## CdZnO2 [P3m1]
PBEsol results
unit-cell parameter a: 3.369 angstrom
unit-cell parameter c: 5.615 angstrom

## hcp cobalt metal [P63/mmc]
PBEsol results
unit-cell parameter a: 2.458 angstrom
unit-cell parameter c: 3.968 angstrom
density: 9.430 g cm⁻³
avg. NN distance rNN: 2.439 angstrom
minimum interatomic distance: 2.439 angstrom
observed: a = 2.507, c = 4.07 Å (hcp, 298 K, average of several determinations), density = 8.8 g/cm³ (hexagonal, 293 K)

## ordered Ga0.2Al0.8As [I-4]
PBEsol results
unit-cell parameter a: 8.978 angstrom
unit-cell parameter c: 5.678 angstrom

## ScAlAs2 [R-3m]
PBE results
unit-cell parameter a: 3.806 angstrom
unit-cell parameter c: 18.84 angstrom
density: 4.675 g cm⁻³
avg. NN distance rNN: 2.672 angstrom
minimum interatomic distance: 2.642 angstrom

## SnHfSe2Te2 [Pm]
PBE+D3(BJ) results
unit-cell parameter a: 6.455 angstrom
lattice constant b: 3.810 angstrom
unit-cell parameter c: 6.949 angstrom
density: 6.902 g cm⁻³
avg. NN distance rNN: 2.744 angstrom
β (conventional cell): 90.51 deg

## B3 magnesia
r2SCAN results
unit-cell parameter a: 4.558 angstrom
density: 2.827 g cm⁻³
avg. NN distance rNN: 1.974 angstrom
minimum interatomic distance: 1.974 angstrom
observed: MgO (magnesia, Fm-3m): density = 3.58 g/cm³

## ZnO [F-43m]
PBEsol results
unit-cell parameter a: 4.558 angstrom
observed: a = 4.47 Å (zinc-blende)

## Hf2In2O7 [C2/m]
PBEsol results
unit-cell parameter a: 6.753 angstrom
lattice constant b: 9.033 angstrom
unit-cell parameter c: 5.469 angstrom
density: 7.055 g cm⁻³
avg. NN distance rNN: 1.985 angstrom
β (conventional cell): 99.66 deg